Simulation summary

clean (2 × 1) Si(001) surface, band of the wag of PH2 bonded to Si (one mode per cell) at the reacting site after the step PH3(g) → PH2* + H* (at the two atoms of one dimer (bare Si and bare C)), simulation cell of 2.4 nm² by DFT (PBEsol) (remark: not checked against measurements; the product may have lower forms) -> infrared intensity I⊥ (per cell, field perpendicular to the surface plane) 0.0 km/mol
α-cristobalite SiO2(101) with 4.9 single silanols per nm², band of the skeletal bend at C bonded to Mo and O (mixed with the skeletal bend at Mo bonded to five C and O; antisymmetric Mo-C stretch of C bonded to Mo and O; the 4th highest in wavenumber of 4 such; 5 modes per cell) at the reacting site after the step Mo(CO)6 → Mo(CO)5* + CO, 1.6 nm² cell by rev-vdW-DF2 (remark: not checked against measurements; the product may have lower forms; less sure, as it couples to atoms that were held) -> infrared intensity I⊥ (per cell, field perpendicular to the surface plane) 22 km/mol
β-phase Si3N4 (0001) surface with areal densities of 6.0 NH2/nm² and 6.0 NH/nm², band of the rock of NH2 bonded to Si (the 2nd highest in wavenumber of 3 such; one mode per cell) at the reacting site after the step N-H* + Hf(NMe2)4 → N-Hf(NMe2)3* + HNMe2, simulation cell of 1.5 nm² by rev-vdW-DF2 (remark: not checked against measurements; the product may have lower forms; less sure, as it couples to atoms that were held) -> infrared intensity I⊥ (per cell, field perpendicular to the surface plane) 1.5 km/mol